First-principles data

formula  system  functional  remark  0 K thermochemical threshold energy [eV]
gas-phase dissociative electron attachment e⁻ + AlMe(SMe) → Al(SMe) + CH3⁻  -  CCSD(T)//ωB97X-D3(BJ)  not checked against measurements  1.64
gas-phase dissociative electron attachment e⁻ + B(vinyl)Cl2 → BCl2 + C2H3⁻  -  ωB97M-V//ωB97X-D3(BJ)  not checked against measurements  4.36
gas-phase dissociative electron attachment e⁻ + TiEtCl3 → TiCl3⁻ + C2H5  -  PBE0-D3(BJ)//ωB97X-D3(BJ)  not checked against measurements  0.00
the gas-phase dissociative ionization e⁻ + SO(OH) → SO⁺ + OH + 2 e⁻  -  CCSD(T)//ωB97X-D3(BJ)  not checked against measurements  13.09
dissociative attachment process e + ReO2H → H + ReO2⁻ in the gas phase  -  ωB97M-V//ωB97X-D3(BJ)  not checked against measurements; a ground state's spin is unsure  0.72
gas-phase dissociative electron attachment e⁻ + GaMe2(PH3) → GaMe(PH3) + CH3⁻  -  r²SCAN-D4//ωB97X-D3(BJ)  not checked against measurements  1.81
the gas-phase dissociative ionization e⁻ + AlF3(SMe2) → AlF3 + Me2S⁺ + 2 e⁻  -  ωB97M-V//ωB97X-D3(BJ)  not checked against measurements  9.84
the gas-phase ion-pair formation e⁻ + Au(CNMe) → Au⁺ + CNMe⁻ (as loosely held pieces) + e⁻  CNMe: methyl isocyanide  PBE0-D3(BJ)//ωB97X-D3(BJ)  not checked against measurements  10.65
the gas-phase dissociative ionization e⁻ + AlBr3(PMe3) → AlBr3 + PMe3⁺ + 2 e⁻  -  PBE0-D3(BJ)//ωB97X-D3(BJ)  not checked against measurements  9.32
gas-phase EI fragmentation GeF2I2 + e⁻ → [GeFI2]⁺ + F + 2e⁻  -  B2GP-PLYP-D3(BJ)//ωB97X-D3(BJ)  not checked against measurements  12.94
dissociative electron ionisation of an isolated MoCl4(NH2) molecule giving neutral MoCl3(NH2), Cl⁺ and 2 outgoing electrons  -  B2GP-PLYP-D3(BJ)//ωB97X-D3(BJ)  not checked against measurements  15.52
gas-phase ion-pair formation e⁻ + triazole → C2H2N3⁺ (SMILES C1=NC=N[N]1) + H⁻ + e⁻  parent molecule: 1,2,4-triazole  ωB97M-V//ωB97X-D3(BJ)  not checked against measurements; a ground state's spin is unsure  14.10
gas-phase dissociative ionization e⁻ + EtCOMe → CH3CH2C(O)CH2 + H⁺ + 2 e⁻  parent molecule: 2-butanone  B2GP-PLYP-D3(BJ)//ωB97X-D3(BJ)  this method's mean absolute error is over its lab check's limit  17.60
gas-phase ion-pair formation e⁻ + AlCl3(PMe3) → AlCl3⁻ + PMe3⁺ + e⁻  -  r²SCAN-D4//ωB97X-D3(BJ)  not checked against measurements  7.68
the gas-phase dissociative ionization e⁻ + MoCpMe2 → MoMe2 + Cp⁺ + 2 e⁻  -  r²SCAN-D4//ωB97X-D3(BJ)  not checked against measurements; a ground state's spin is unsure  11.21
the gas-phase dissociative electron attachment e⁻ + CF3COF → CF3CO⁻ + F  parent molecule: trifluoroacetyl fluoride  B2GP-PLYP-D3(BJ)//ωB97X-D3(BJ)  not checked against measurements  3.52
gas-phase DEA channel Si(SiCl3)Cl + e⁻ → SiCl⁻ + SiCl3  -  CCSD(T)//ωB97X-D3(BJ)  not checked against measurements  1.34
the gas-phase ion-pair formation e⁻ + BBr3(py) → BBr3⁻ + pyridine⁺ + e⁻  py: pyridine  r²SCAN-D4//ωB97X-D3(BJ)  not checked against measurements  8.98
the gas-phase dissociative electron attachment e⁻ + CH3CCl3 → CH3CCl2 + Cl⁻  parent molecule: 1,1,1-trichloroethane  PBE0-D3(BJ)//ωB97X-D3(BJ)  not checked against measurements  -0.52
gas-phase reaction e + Hf(O)H2 → Hf(O)H⁺ + H + 2e with rearrangement of the fragment ion  -  B2GP-PLYP-D3(BJ)//ωB97X-D3(BJ)  not checked against measurements  10.39
gas-phase dissociative ionization e⁻ + SnMe(NH2)2 → SnMe(NH2)⁺ + NH2 + 2 e⁻  -  CCSD(T)//ωB97X-D3(BJ)  not checked against measurements  9.66
dissociative electron ionisation of an isolated AlH2F molecule giving neutral AlHF, H⁺ and 2 outgoing electrons  -  ωB97M-V//ωB97X-D3(BJ)  not checked against measurements  17.08
the gas-phase dissociative electron attachment e⁻ + Rh(O)H → RhO⁻ + H  -  r²SCAN-D4//ωB97X-D3(BJ)  not checked against measurements  1.17
dissociative electron ionisation of an isolated ZrOF2 molecule giving neutral ZrOF, F⁺ and 2 outgoing electrons  -  CCSD(T)//ωB97X-D3(BJ)  not checked against measurements  23.84
the gas-phase dissociative ionization e⁻ + PH(OH) → PH⁺ + OH + 2 e⁻  -  CCSD(T)//ωB97X-D3(BJ)  not checked against measurements  13.87
gas-phase dissociative electron attachment e⁻ + B(OEt) → B + OEt⁻  -  ωB97M-V//ωB97X-D3(BJ)  not checked against measurements  4.74
the gas-phase dissociative ionization e⁻ + MoCl4(NH2) → MoCl4⁺ + NH2 + 2 e⁻  -  PBE0-D3(BJ)//ωB97X-D3(BJ)  not checked against measurements  10.91
gas-phase EI fragmentation C2F6 + e⁻ → [C2F5]⁺ + F + 2e⁻  parent molecule: hexafluoroethane  B2GP-PLYP-D3(BJ)//ωB97X-D3(BJ)  this method's mean absolute error is over its lab check's limit  14.52
gas-phase dissociative electron attachment e⁻ + Rh(hfac)(C2H4) → Rh(C2H4)⁻ + hfac  hfac: hexafluoroacetylacetonato  PBE0-D3(BJ)//ωB97X-D3(BJ)  not checked against measurements  3.25
gas-phase dissociative ionization e⁻ + MoCpH(CO) → MoCp(CO) + H⁺ + 2 e⁻  -  ωB97M-V//ωB97X-D3(BJ)  not checked against measurements; a ground state's spin is unsure  16.21
the gas-phase dissociative electron attachment e⁻ + RuCpMe → RuCp + CH3⁻  -  PBE0-D3(BJ)//ωB97X-D3(BJ)  not checked against measurements  2.95
the gas-phase dissociative electron attachment e⁻ + Ni(allyl) → Ni⁻ + allyl  -  B2GP-PLYP-D3(BJ)//ωB97X-D3(BJ)  not checked against measurements  0.92